## Co at the Σ9 (111)/(-1-15)[1-10] asymmetric tilt grain boundary in fcc Cu, areal solute density 1.0 atoms/nm²
PBEsol results
remark: the same calculation in r2SCAN missed its lab check; a lower structure may exist; the solute's site lies off the boundary plane
E_seg at the most stable site (reference: most stable site in bulk Cu, negative = bound): 0.06 eV